With ωB97X-D3(BJ), we obtain for gaseous Ta(NEt)Br3⁺ (doublet, cation of: tribromo(ethylimido)tantalum) a maximum Br-Ta-N angle of 108 deg.